Computed values

Compound  Space group  Case  Theory  Remark  Result
sodium manganese vanadium fluoride (NaMnVF₆)  P4₂nm  (001) biaxial strain, ε = +1%  DFT-LDA  -  density of states within about 0.4 eV of the Fermi level 0.460 states/eV per atom; spin polarisation near the Fermi level 100 %; largest spin moment on one atom 4.115 μB
Hf₂Si₂PI  P4mm  -1% [001] uniaxial strain  AM05  doubtful  density of states within about 0.2 eV of the Fermi level 0.190 states/eV per atom